Task: estimate the MACE-MPA-0 (machine-learned potential) result for Cs4RuO4 (C2/m).
Answer: E_f -1.29 eV per atom